First-principles data

PBEsol (partly with r2SCAN force constants) + T-matrix and Boltzmann transport run on zinc-blende AlAs (F-43m), interstitial O, neutral, 1e20 defects/cm³ (remark: the same calculation in r2SCAN missed its lab check; from a small supercell, whose images affect the defect strongly; rough, as an atom is too loosely held to be harmonic) finished: lattice thermal conductivity κL at 200 K = 56.7 W m⁻¹ K⁻¹, lattice thermal conductivity κL at 400 K = 30.5 W m⁻¹ K⁻¹, lattice thermal conductivity κL at 600 K = 20.7 W m⁻¹ K⁻¹
PBEsol (partly with r2SCAN force constants) + T-matrix and Boltzmann transport run on zinc-blende GaP (F-43m), interstitial Zn, charge +2, no free-carrier scattering, 1e20 defects/cm³ (remark: the same calculation in r2SCAN missed its lab check on dopants that give free carriers; the defect's scattering is probably a little low) finished: lattice thermal conductivity κL at 200 K = 53.7 W m⁻¹ K⁻¹, lattice thermal conductivity κL at 400 K = 29.3 W m⁻¹ K⁻¹, lattice thermal conductivity κL at 600 K = 20.8 W m⁻¹ K⁻¹